First-principles data

* NaFeTi₃O₈ [No. 8]: spin-polarised G0W0 from HSE06 (with r2SCAN+U's spin-orbit coupling added) CBM spin splitting (G0W0+SOC, HSE06 starting point) 0.00 eV, HSE06+G0W0 band gap with spin-orbit coupling 4.46 eV, energy of the lowest unoccupied d state above the CBM (G0W0 on HSE06, with SOC) 0.00 eV